We ran DFT-r2SCAN on TiNb2Pt in Ama2 and found that its absorptive part of the interband relative permittivity at 0.5 eV is 95, its absorptive part of the interband relative permittivity at 0.75 eV is 67, its absorptive part of the interband relative permittivity at 1 eV is 58, its absorptive part of the interband relative permittivity at 1.25 eV is 58, its absorptive part of the interband relative permittivity at 1.5 eV is 50 and its absorptive part of the interband relative permittivity at 2 eV is 36.
We ran DFT-r2SCAN on CaLaSn6 in P4/mmm, tetragonal and found that its absorptive part of the interband relative permittivity at 0.5 eV is 92, its absorptive part of the interband relative permittivity at 0.75 eV is 82, its absorptive part of the interband relative permittivity at 1 eV is 73, its absorptive part of the interband relative permittivity at 1.25 eV is 49, its absorptive part of the interband relative permittivity at 1.5 eV is 38 and its absorptive part of the interband relative permittivity at 2 eV is 20.
When Ca4InSnP2 in Amm2, orthorhombic is calculated with r2SCAN+rVV10, the absorptive part of the interband relative permittivity at 3 eV is 8.5 and the absorptive part of the interband relative permittivity at 5 eV is 4.1.
When Ba2CuGa3Al4 in P-4m2, tetragonal is calculated with DFT-r2SCAN, the absorptive part of the interband relative permittivity at 0.5 eV is 56, the absorptive part of the interband relative permittivity at 0.75 eV is 38, the absorptive part of the interband relative permittivity at 1 eV is 25, the absorptive part of the interband relative permittivity at 1.25 eV is 20, the absorptive part of the interband relative permittivity at 1.5 eV is 22 and the absorptive part of the interband relative permittivity at 2 eV is 25.